First-principles data

We ran rev-vdW-DF2 on LiMg2SbP (space group Immm) and found that its volume is 23 Å³/atom.
When Ge2As2Te5 (space group P3m1) is calculated with rev-vdW-DF2, the volume is 28 Å³/atom.